HSEsol gives the (10-10) hexagonal In3Pt2Ca3 surface [P-62m] (19.1 Å slab) a work function of 2.93 eV.
optB88-vdW predicts that orthorhombic Cu3SbSe4 [Pmm2] has a density of states within about 0.4 eV of the Fermi level of 0.543 states/eV per atom.
PET-OMat-S (machine-learned potential) predicts that the neutral silicon vacancy (site 4 of 5) in triclinic SnSi5C2Ge4 [P1] (24-atom host supercell, chemical potentials taken from the elemental phases) has a formation energy of -0.39 eV.
GGA-PBEsol predicts that Al substituting for B in MoB3 [R-3m] (1 in 24) has a density of states within about 0.4 eV of the Fermi level of 0.142 states/eV per atom.
r²SCAN gives orthorhombic Sn2Pd5 [Ibam] a lattice constant a of 6.539 Å, a lattice constant b of 12.60 Å, a lattice constant c of 5.702 Å, a density of 10.88 g/cm³, a mean distance to the nearest neighbour of 2.697 Å and a shortest distance between two atoms of 2.677 Å.
LDA predicts that RuNiCuAl3 [P3m1] has a density of states within about 0.4 eV of the Fermi level of 0.457 states/eV per atom.
r²SCAN predicts that the (110) tetragonal RuNb2Ta2 surface [I4/mmm] (4.5 Å slab) has a density of states within about 0.2 eV of the Fermi level of 1.222 states/eV per atom.
r²SCAN gives the (100) tetragonal ScSbTe surface [I4/mmm] (4.1 Å slab) an ionization energy of 5.09 eV.
r²SCAN gives Zr3Pt4Si4 [Immm] a density of states within about 0.4 eV of the Fermi level of 0.302 states/eV per atom, a shear modulus (Hill average) of 97.79 GPa, a Young's modulus (Hill average) of 251.9 GPa, a Poisson's ratio (Hill average) of 0.288, a longitudinal speed of sound in a polycrystal of 5.503 km/s and a transverse speed of sound in a polycrystal of 3.004 km/s.
HISS gives the (10-10) surface of PdSn [P63/mmc] (14.1 Å film) a work function of 4.28 eV.
r²SCAN+SOC predicts that the neutral hydrogen interstitial in tetragonal ZnSc2Y [P4mm] (32 atoms/cell) has a density of states within about 0.4 eV of the Fermi level of 1.206 states/eV per atom.
r²SCAN predicts that the (100) orthorhombic Ni5Ge surface [Cmmm] (3.5 Å slab) has a work function of 4.79 eV.
PET-OMat-S (machine-learned potential) gives orthorhombic GaAl3Pd10Mg2 [Amm2] a formation energy of -0.76 eV per atom.
HSE predicts that Sc substituting for Pt in PtS [P42/mmc] (1 in 16) (remark: doubtful: it includes the strain energy of another functional's geometry) has a substitution energy of -1.75 eV.
r²SCAN gives ruthenium on the cadmium site in cinnabar CdTe [P3_121] (1 out of 12) a net spin moment of the cell of 2 μB and a largest spin moment on one atom of 1.549 μB.
MACE-MPA-0 (machine-learned potential) predicts that the (110) surface of VSnS4 [Imma] (9.8 Å film) has a surface energy of 0.20 J/m².